Simulation summary

otherwise H-covered Si(110), reaction GaCl3(g) → GaCl2* + Cl* (dissociative adsorption) at two bonded surface atoms (bare Si and bare Si), 1.25 nm² cell by r2SCAN+rVV10 -> length of the newly formed Ga-Si bond in the product 2.38 angstrom, length of the newly formed Cl-Si bond in the product 2.09 angstrom